Y12Co6Te (Im-3) was studied in r²SCAN+DMFT at 600 K with a fixed double counting, paramagnetic, where its paramagnetic DMFT band gap equals 0.0 eV, its DMFT mass renormalization equals 1.15, its Sommerfeld coefficient γ per formula unit from DMFT equals 36.0 mJ/(mol K²), its largest instantaneous local magnetic moment along one axis from DMFT equals 1.38 μ_B and its maximum persistent local moment μ_loc (one Cartesian component, paramagnetic DMFT) equals 0.11 μ_B.